First-principles data

Crystal, Symmetry, Case, Method, Remark, Computed bandgap energy [eV]
Zr3TiO8, Cmmm, -, DFT-HSE06, -, 4.2
BaLuCuFeO5, P4mm, "under uniaxial strain of +1.5% in the [110] direction, other dimensions fixed", DFT-HSE06, not the ground state, 0.0
Sr2Rh2GeSi, P4mm, -2% (001) biaxial strain, vdW-DF3-opt1, -, 0.0
Lu4AsTe3, Cmmm, at 0.5 GPa, DFT-HSE06, -, 0.0
Zn4ScGaO7, P63/mmc, -, DFT-HSE06, -, 3.2
Nb3VS10, Pm, -, DFT-HSE06, -, 1.4
CrRu2MgZn, Pmmn, "+2.25% equibiaxial strain in (100), other strain components zero", r2SCAN+SOC, -, 0.0
Mg4SSe2Te, C2, -, GW (G0W0 from HSE06), -, 3.9